Computed values

DFT-PBEsol run on SnMoNb₆ (space group Pm-3), As_Sn center, substitution level 1/4 finished: electronic DOS in a window of about ±0.4 eV centered on the Fermi energy = 0.747 states/eV per atom
DFT-PBEsol run on HfScMg(100) slab (space group P4/nmm), 7.9 Å thick layer finished: workfunction = 3.33 eV